formula; space group; method; mean distance d_avg of the 12 nearest atoms from the Pt site [angstrom]
Pt3Au8; C2/m, No. 12; r²SCAN; 2.877